rock salt strontium selenide by optB86b-vdW -> TO phonon frequency at Γ 138 cm⁻¹ [experiment: zone-centre TO phonon 141 cm⁻¹]
potassium tantalate in Pm-3m, No. 221 by HSEsol (remark: the highest polar mode's) -> TO phonon frequency at Γ 190 cm⁻¹
double perovskite barium magnesium tungstate by PBE (remark: the highest polar mode's) -> TO phonon frequency at Γ 568 cm⁻¹
rock salt sodium fluoride by rev-vdW-DF2 -> TO phonon frequency at Γ 246 cm⁻¹ [experiment: zone-centre TO phonon 239 cm⁻¹ (table mostly at 300 K)]
potassium triniobate in Cmcm, No. 63 by revPBE (remark: the highest polar mode's) -> TO phonon frequency at Γ 949 cm⁻¹
chalcopyrite cadmium silicon phosphide by revPBE+D3 (remark: the highest polar mode's) -> TO phonon frequency at Γ 502 cm⁻¹
rock-salt PbTe in Fm-3m by PBE0 (remark: negative for an imaginary frequency, though too near zero to be told from a real one) -> TO phonon frequency at Γ -13.8 cm⁻¹ [experiment: zone-centre TO phonon 3.9 meV (far-infrared reflection)]
cesium hexafluorohafnate in P-3m1, No. 164 by LDA (remark: the highest polar mode's) -> TO phonon frequency at Γ 481 cm⁻¹
zinc blende copper(I) chloride in F-43m, No. 216 by HSE06+D3 -> TO phonon frequency at Γ 174 cm⁻¹ [experiment: zone-centre TO phonon 155 cm⁻¹ (zincblende, infrared lattice spectra)]
2H-tin disulfide in P-3m1, No. 164 by HSE06+D3 (remark: the highest polar mode's) -> TO phonon frequency at Γ 355 cm⁻¹
cryolite-type potassium hexafluoroyttrate in P2₁/c, No. 14 by BLYP (remark: the highest polar mode's) -> TO phonon frequency at Γ 386 cm⁻¹
kalininite (zinc thiochromite) by HSEsol (remark: the highest polar mode's) -> TO phonon frequency at Γ 393 cm⁻¹
Li3NiCoMnO6 in C2 by HSEsol (remark: the highest polar mode's) -> TO phonon frequency at Γ 646 cm⁻¹
orthorhombic antimony selenide by RPBE (remark: it relaxed far from the starting structure; the highest polar mode's) -> TO phonon frequency at Γ 228 cm⁻¹
CaF2 in Fm-3m by PBEsol -> TO phonon frequency at Γ 249 cm⁻¹ [experiment: zone-centre TO phonon 267 cm⁻¹ (fluorite, 80 K)]
trigonal lithium hexafluorozirconate by r²SCAN+D3 (remark: the highest polar mode's) -> TO phonon frequency at Γ 498 cm⁻¹
CsCl-type thallium iodide by r²SCAN+rVV10 -> TO phonon frequency at Γ 35.1 cm⁻¹ [experiment: zone-centre TO phonon 52 cm⁻¹ (CsCl type)]
rock salt ytterbium telluride by rev-vdW-DF2 -> TO phonon frequency at Γ 120 cm⁻¹ [experiment: zone-centre TO phonon 98 cm⁻¹ (IR)]
wulfenite (lead molybdate) by r²SCAN+D3 (remark: D3 may have made this false; the highest polar mode's) -> TO phonon frequency at Γ 769 cm⁻¹
zinc blende indium antimonide by optB88-vdW -> TO phonon frequency at Γ 166 cm⁻¹ [experiment: zone-centre TO phonon 185 cm⁻¹ (zincblende, k = 0)]
diamond-cubic germanium in Fd-3m, No. 227 by BLYP -> TO phonon frequency at Γ 248 cm⁻¹, zone-centre longitudinal optic mode frequency 248 cm⁻¹ [experiment: zone-centre TO phonon 303 cm⁻¹ (300 K), zone-centre LO phonon 9.02 THz, or 301 cm⁻¹ (diamond)]
B2 thallium chloride by HSE06 -> TO phonon frequency at Γ 22.0 cm⁻¹ [experiment: zone-centre TO phonon 63 cm⁻¹ (infrared reflectivity oscillator fit)]
lithium nickel phosphate in Pnma, No. 62 by r2SCAN (remark: the highest polar mode's) -> TO phonon frequency at Γ 1134 cm⁻¹
rock salt ytterbium monosulfide in Fm-3m, No. 225 by MS2 -> TO phonon frequency at Γ 242 cm⁻¹ [experiment: zone-centre TO phonon 199 cm⁻¹ (IR)]
tetragonal sodium thioantimonate in P-42₁c, No. 114 by r²SCAN+rVV10 (remark: the highest polar mode's) -> TO phonon frequency at Γ 393 cm⁻¹
cesium silver bismuth bromide in Fm-3m, No. 225 by PBE+D3 (remark: the highest polar mode's) -> TO phonon frequency at Γ 142 cm⁻¹
KF in Fm-3m by PBEsol -> TO phonon frequency at Γ 179 cm⁻¹ [experiment: zone-centre TO phonon 190 cm⁻¹ (cubic)]
spinel zinc manganite by B3LYP (remark: the highest polar mode's) -> TO phonon frequency at Γ 602 cm⁻¹
wurtzite gallium nitride by r²SCAN+rVV10 (remark: the highest polar mode's) -> TO phonon frequency at Γ 559 cm⁻¹ [experiment: zone-centre TO phonon 559 cm⁻¹ (wurtzite, E1, unstrained)]
SiP2O7 in Pa-3 by r²SCAN+D3 (remark: the highest polar mode's) -> TO phonon frequency at Γ 1228 cm⁻¹
hübnerite (manganese tungstate) by PBE+D3 (remark: D3 may have made this false; the highest polar mode's) -> TO phonon frequency at Γ 782 cm⁻¹
rock-salt KBr in Fm-3m by SCAN -> TO phonon frequency at Γ 120 cm⁻¹ [experiment: zone-centre TO phonon 113 cm⁻¹ (rock-salt, single crystal, from assignment of second-order Raman spectra)]